Computed values

formula & symmetry & theory & remark & result \\
\hline
Fr$_{2}$AgCoF$_{6}$ & #71 & HSE06 & - & calculated minimum direct band gap 2.89 eV; calculated E$_{gap}$ with SO coupling 2.82 eV \\
AsOCl & C2 & HSE06 & - & calculated minimum direct band gap 4.41 eV; calculated E$_{gap}$ with SO coupling 4.38 eV \\
HgSH & P21/c & HSE06 & - & calculated minimum direct band gap 2.69 eV; calculated E$_{gap}$ with SO coupling 2.44 eV; calculated direct gap E$_{g}$,dir with spin-orbit coupling included 2.71 eV \\
KAlO$_{2}$ & #227 & HSE06 & - & calculated minimum direct band gap 4.56 eV; calculated E$_{gap}$ with SO coupling 4.56 eV \\
KMnCrF$_{6}$ & #163 & r²SCAN+U & - & calculated minimum direct band gap 3.67 eV \\
Fr$_{2}$AgAuCl$_{6}$ & #139 & HSE06 & - & calculated minimum direct band gap 1.23 eV; calculated E$_{gap}$ with SO coupling 1.19 eV; calculated direct gap E$_{g}$,dir with spin-orbit coupling included 1.28 eV \\
FrIn3Br8 & P-3m1 & HSE06 & - & calculated minimum direct band gap 3.00 eV; calculated E$_{gap}$ with SO coupling 2.67 eV; calculated direct gap E$_{g}$,dir with spin-orbit coupling included 2.94 eV \\
π-TmBO$_{3}$ & - & r2SCAN & 4f levels left out & calculated minimum direct band gap 6.39 eV \\
Cu3ScSe3 & R-3 & HSE06 & - & calculated minimum direct band gap 1.83 eV; calculated E$_{gap}$ with SO coupling 1.60 eV \\
CoGaBrCl$_{4}$ & #2 & HSE06 & - & calculated minimum direct band gap 3.92 eV \\
NaNi$_{4}$(CO$_{3}$)$_{3}$(OH)$_{3}$·3H$_{2}$O & #173 & HSE06 & - & calculated minimum direct band gap 5.39 eV \\
GaCmTeO6 & P-31c & HSE06 & - & calculated minimum direct band gap 4.62 eV; calculated E$_{gap}$ with SO coupling 4.12 eV \\